Calculated properties

Crystal	Space group	System	Functional	Remark	Result
Ga₂AgTa	P4/mmm	-	TM	-	volume 15.9 Å³/atom
Cr2Co3Ir3	Fmmm	-	DFT-r2SCAN	doubtful	density of states within about 0.2 eV of the Fermi level 0.775 states/eV per atom; spin polarisation near the Fermi level -50.08 %; largest spin moment on one atom 2.878 μB
Ag2ZnSiSe2Te2	C2	+1% uniaxial strain along [100]	DFT-PBEsol	-	energy relative to the unstrained cell 0.299 meV/atom; uniaxial stress, positive in tension 0.408 GPa
AgCdGaTe3	Cc	-	PET-OMAD-S+D3(BJ) (machine-learned potential)	-	shear modulus (Hill average) 15.63 GPa; Young's modulus (Hill average) 42.47 GPa; highest zone-centre vibration of the computed cell 226.5 cm⁻¹; energy relative to the Cm order with 71% unlike pairs -0.954 meV/atom; Poisson's ratio (Hill average) 0.359; longitudinal speed of sound in a polycrystal 3.398 km/s
AlTeS	P2₁/c	-	DFT-r2SCAN	-	lattice constant a 6.711 Å; lattice constant b 4.587 Å; lattice constant c 9.125 Å; density 4.413 g/cm³; mean distance to the nearest neighbour 2.483 Å; β of the conventional cell 90.21 °
orthorhombic perovskite ScYO₃	-	uniaxial [001] strain of -1%	DFT-PBEsol	-	volume 12.0 Å³/atom
FeTi₇N₂	Fm3̄m	-	MACE-MPA-0 (machine-learned potential)	not the ground state	lowest optical phonon at the zone centre (negative if imaginary) -51.84 cm⁻¹
WV₄Ti	F4̄3m	-	DFT-r2SCAN	-	density of states within about 0.2 eV of the Fermi level 1.612 states/eV per atom